Calculated properties

DFT-r2SCAN run on triclinic copper zirconium oxide (Cu₂Zr₂O₅) (P1̄), non-spin-polarized finished: volume = 13 Å³/atom
DFT-r2SCAN run on orthorhombic Ta-Mn-Fe compound TaMn₂Fe₆ (Cmc2₁), (111) surface plane finished: surface energy = 2.3 J/m2